DFT results

- the gas-phase reaction Ge(nPr)4 → GeH(nPr)3 + propene: transition-state theory on PBE0-D3(BJ) (remark: not checked against measurements) log10 k∞ (s⁻¹) at 200 °C -25.2, log10 k∞ (s⁻¹) at 300 °C -18.3, log10 k∞ (s⁻¹) at 400 °C -13.5
- gas-phase reaction Mo(O)HBr3 → MoOBr2 + HBr: transition-state theory on PBE0-D3(BJ)//ωB97M-V (remark: not checked against measurements; the products need a change of spin) log10 k∞ (s⁻¹) at 200 °C 5.0, log10 k∞ (s⁻¹) at 300 °C 6.5, log10 k∞ (s⁻¹) at 400 °C 7.6
- gas-phase reaction Ta(NtBu)H(NMe2)2 → Ta(NtBu)(NMe2) + HNMe2: transition-state theory on CCSD(T)//PBE0-D3(BJ) (remark: not checked against measurements; the saddle lies below the separated products) log10 k∞ (s⁻¹) at 200 °C -16.7, log10 k∞ (s⁻¹) at 300 °C -10.5, log10 k∞ (s⁻¹) at 400 °C -6.2
- gas-phase reaction TeH(CF3) → Te + CHF3: transition-state theory on ωB97M-V//PBE0-D3(BJ) (remark: not checked against measurements; the products need a change of spin) log10 k∞ (s⁻¹) at 200 °C -9.7, log10 k∞ (s⁻¹) at 300 °C -5.7, log10 k∞ (s⁻¹) at 400 °C -2.9
- gas-phase reaction P(NiPr2)3 → P(NHiPr)(NiPr2)2 + propene: transition-state theory on PBE0-D3(BJ) (remark: not checked against measurements) log10 k∞ (s⁻¹) at 200 °C -15.9, log10 k∞ (s⁻¹) at 300 °C -10.7, log10 k∞ (s⁻¹) at 400 °C -7.1
- the gas-phase reaction Hf(NEtMe)(OMe)3 → Hf(NHMe)(OMe)3 + C2H4: transition-state theory on CCSD(T)//PBE0-D3(BJ) (remark: not checked against measurements) log10 k∞ (s⁻¹) at 200 °C -18.1, log10 k∞ (s⁻¹) at 300 °C -12.7, log10 k∞ (s⁻¹) at 400 °C -8.8
- the gas-phase reaction Ga(nBu)Cl2 → GaHCl2 + C4H8, C4H8: 1-butene: transition-state theory on PBE0-D3(BJ) (remark: not checked against measurements) log10 k∞ (s⁻¹) at 200 °C -6.3, log10 k∞ (s⁻¹) at 300 °C -2.9, log10 k∞ (s⁻¹) at 400 °C -0.4
- gas-phase reaction Si(OMe)3(StBu) → Si(OMe)3(SH) + Me2C=CH2: transition-state theory on CCSD(T)//PBE0-D3(BJ) (remark: not checked against measurements) log10 k∞ (s⁻¹) at 200 °C -10.6, log10 k∞ (s⁻¹) at 300 °C -6.3, log10 k∞ (s⁻¹) at 400 °C -3.2
- gas-phase reaction Zr(nBu)Cl3 → ZrHCl3 + C4H8, C4H8: 1-butene: transition-state theory on CCSD(T)//PBE0-D3(BJ) (remark: not checked against measurements; the saddle lies below the separated products) log10 k∞ (s⁻¹) at 200 °C 0.4, log10 k∞ (s⁻¹) at 300 °C 2.6, log10 k∞ (s⁻¹) at 400 °C 4.1
- gas-phase reaction GaCl2(NEt2) → GaCl2(NHEt) + C2H4: transition-state theory on ωB97M-V//PBE0-D3(BJ) (remark: not checked against measurements) log10 k∞ (s⁻¹) at 200 °C -20.5, log10 k∞ (s⁻¹) at 300 °C -14.5, log10 k∞ (s⁻¹) at 400 °C -10.3
- gas-phase reaction Si(iBu)(OMe)3 → SiH(OMe)3 + Me2C=CH2: transition-state theory on r2SCAN-D4//PBE0-D3(BJ) (remark: not checked against measurements) log10 k∞ (s⁻¹) at 200 °C -18.8, log10 k∞ (s⁻¹) at 300 °C -13.2, log10 k∞ (s⁻¹) at 400 °C -9.3
- the gas-phase reaction TiH(NMe2)3 → Ti(NMe2)2 + HNMe2: transition-state theory on r2SCAN-D4//PBE0-D3(BJ) (remark: not checked against measurements; the saddle lies below the separated products; the program warned about an electronic state; the products need a change of spin) log10 k∞ (s⁻¹) at 200 °C -10.1, log10 k∞ (s⁻¹) at 300 °C -5.9, log10 k∞ (s⁻¹) at 400 °C -3.0
- gas-phase reaction SiMe3(NHiPr) → SiHMe3 + HN=CMe2: transition-state theory on ωB97M-V//PBE0-D3(BJ) (remark: not checked against measurements) log10 k∞ (s⁻¹) at 200 °C -22.5, log10 k∞ (s⁻¹) at 300 °C -16.3, log10 k∞ (s⁻¹) at 400 °C -12.0
- gas-phase reaction Hf(NEt2)4 → Hf(NHEt)(NEt2)3 + C2H4: transition-state theory on PBE0-D3(BJ) (remark: not checked against measurements) log10 k∞ (s⁻¹) at 200 °C -16.2, log10 k∞ (s⁻¹) at 300 °C -11.1, log10 k∞ (s⁻¹) at 400 °C -7.5
- gas-phase reaction Sr(NEt2)2 → SrH(NEt2) + EtN=CHMe: transition-state theory on ωB97M-V//PBE0-D3(BJ) (remark: not checked against measurements; the saddle lies below the separated products) log10 k∞ (s⁻¹) at 200 °C 3.2, log10 k∞ (s⁻¹) at 300 °C 5.2, log10 k∞ (s⁻¹) at 400 °C 6.4
- gas-phase reaction SiF3(NHiPr) → SiHF3 + HN=CMe2: transition-state theory on CCSD(T)//PBE0-D3(BJ) (remark: not checked against measurements) log10 k∞ (s⁻¹) at 200 °C -20.7, log10 k∞ (s⁻¹) at 300 °C -14.9, log10 k∞ (s⁻¹) at 400 °C -10.7
- the gas-phase reaction Ga(OEt)3 → Ga(OH)(OEt)2 + C2H4: transition-state theory on r2SCAN-D4//PBE0-D3(BJ) (remark: not checked against measurements) log10 k∞ (s⁻¹) at 200 °C -12.4, log10 k∞ (s⁻¹) at 300 °C -7.7, log10 k∞ (s⁻¹) at 400 °C -4.4
- gas-phase reaction Bi(NEtMe)3 → BiH(NEtMe)2 + MeN=CHMe: transition-state theory on ωB97M-V//PBE0-D3(BJ) (remark: not checked against measurements) log10 k∞ (s⁻¹) at 200 °C -8.5, log10 k∞ (s⁻¹) at 300 °C -4.6, log10 k∞ (s⁻¹) at 400 °C -1.9
- gas-phase reaction SnMe3(tBu) → SnHMe3 + Me2C=CH2: transition-state theory on r2SCAN-D4//PBE0-D3(BJ) (remark: not checked against measurements) log10 k∞ (s⁻¹) at 200 °C -20.5, log10 k∞ (s⁻¹) at 300 °C -14.5, log10 k∞ (s⁻¹) at 400 °C -10.3
- the gas-phase reaction As(OiPr)3 → As(OH)(OiPr)2 + propene: transition-state theory on r2SCAN-D4//PBE0-D3(BJ) (remark: not checked against measurements) log10 k∞ (s⁻¹) at 200 °C -10.8, log10 k∞ (s⁻¹) at 300 °C -6.5, log10 k∞ (s⁻¹) at 400 °C -3.4
- the gas-phase reaction GeCl3(OtBu) → GeCl3(OH) + Me2C=CH2: transition-state theory on ωB97M-V//PBE0-D3(BJ) (remark: not checked against measurements) log10 k∞ (s⁻¹) at 200 °C -7.9, log10 k∞ (s⁻¹) at 300 °C -4.1, log10 k∞ (s⁻¹) at 400 °C -1.4
- gas-phase reaction InMe2(OiPr) → InMe2(OH) + propene: transition-state theory on ωB97M(2)//PBE0-D3(BJ) (remark: not checked against measurements) log10 k∞ (s⁻¹) at 200 °C -14.6, log10 k∞ (s⁻¹) at 300 °C -9.6, log10 k∞ (s⁻¹) at 400 °C -6.1
- the gas-phase reaction Ge2H6 → GeH(GeH3) + H2: transition-state theory on ωB97M(2)//PBE0-D3(BJ) (remark: not checked against measurements) log10 k∞ (s⁻¹) at 200 °C -7.7, log10 k∞ (s⁻¹) at 300 °C -3.8, log10 k∞ (s⁻¹) at 400 °C -1.0
- gas-phase reaction InH2(NiPr2) → InH + HNiPr2: transition-state theory on r2SCAN-D4//PBE0-D3(BJ) (remark: not checked against measurements) log10 k∞ (s⁻¹) at 200 °C -5.8, log10 k∞ (s⁻¹) at 300 °C -2.4, log10 k∞ (s⁻¹) at 400 °C -0.1
- gas-phase reaction Si(iBu)F3 → SiHF3 + Me2C=CH2: transition-state theory on r2SCAN-D4//PBE0-D3(BJ) (remark: not checked against measurements) log10 k∞ (s⁻¹) at 200 °C -18.7, log10 k∞ (s⁻¹) at 300 °C -13.2, log10 k∞ (s⁻¹) at 400 °C -9.3
- gas-phase reaction As(OiPr)3 → AsH(OiPr)2 + Me2CO: transition-state theory on r2SCAN-D4//PBE0-D3(BJ) (remark: not checked against measurements) log10 k∞ (s⁻¹) at 200 °C -7.2, log10 k∞ (s⁻¹) at 300 °C -3.6, log10 k∞ (s⁻¹) at 400 °C -1.1
- the gas-phase reaction Si(NHiPr)(OMe)3 → Si(NH2)(OMe)3 + propene: transition-state theory on CCSD(T)//PBE0-D3(BJ) (remark: not checked against measurements) log10 k∞ (s⁻¹) at 200 °C -20.6, log10 k∞ (s⁻¹) at 300 °C -14.7, log10 k∞ (s⁻¹) at 400 °C -10.5
- gas-phase reaction Sc(OtBu)3 → Sc(OH)(OtBu)2 + Me2C=CH2: transition-state theory on CCSD(T)//PBE0-D3(BJ) (remark: not checked against measurements) log10 k∞ (s⁻¹) at 200 °C -18.2, log10 k∞ (s⁻¹) at 300 °C -12.8, log10 k∞ (s⁻¹) at 400 °C -9.0
- gas-phase reaction BiH2(NHMe) → BiH3 + HN=CH2: transition-state theory on PBE0-D3(BJ) (remark: not checked against measurements) log10 k∞ (s⁻¹) at 200 °C -17.9, log10 k∞ (s⁻¹) at 300 °C -12.5, log10 k∞ (s⁻¹) at 400 °C -8.6
- gas-phase reaction SiH3(CF3) → SiH2 + CHF3: transition-state theory on ωB97M(2)//PBE0-D3(BJ) (remark: not checked against measurements) log10 k∞ (s⁻¹) at 200 °C -20.8, log10 k∞ (s⁻¹) at 300 °C -14.8, log10 k∞ (s⁻¹) at 400 °C -10.6
- gas-phase reaction SbH2(NH2) → SbH + NH3: transition-state theory on PBE0-D3(BJ) (remark: not checked against measurements; the products need a change of spin) log10 k∞ (s⁻¹) at 200 °C -6.9, log10 k∞ (s⁻¹) at 300 °C -3.4, log10 k∞ (s⁻¹) at 400 °C -0.8
- gas-phase reaction SnH3(NiPr2) → SnH3(NHiPr) + propene: transition-state theory on CCSD(T)//PBE0-D3(BJ) (remark: not checked against measurements) log10 k∞ (s⁻¹) at 200 °C -15.1, log10 k∞ (s⁻¹) at 300 °C -10.1, log10 k∞ (s⁻¹) at 400 °C -6.6